Computed values

| Formula | Space group | Case | Method | Average displacement of first-nearest-neighbor atoms away from the defect site [angstrom] | Largest displacement of a host atom [angstrom] |
|---|---|---|---|---|---|
| In4Al3As4Sb3 | Imm2, #44 | Vac_As^× center (site 3 of 4), cell size N_atoms = 28 | r2SCAN meta-GGA | -0.175 | 0.961 |